formula & space group & theory & result \\
\hline
Sn₃PdIr₂La₃ & P6̄2m, #189 & DFT-r2SCAN & asymmetry parameter η of the La EFG tensor 0.18; electric field gradient Vzz at Ir 42.0 ×10²¹ V/m²; asymmetry parameter η of the Ir EFG tensor 0.00 \\
HgGdCsSe₃ & Cmcm, #63 & r2SCAN+rVV10 & asymmetry parameter η of the Gd EFG tensor 0.18 \\
Pt₃PdSi₂ & Pmc2₁, #26 & DFT-r2SCAN & asymmetry parameter η of the Pd EFG tensor 0.28 \\
PtRh₂Fe & Pmm2, #25 & DFT-r2SCAN & asymmetry parameter η of the Fe EFG tensor 0.66; electric field gradient Vzz at Pt 1.32 ×10²¹ V/m²; asymmetry parameter η of the Pt EFG tensor 0.83 \\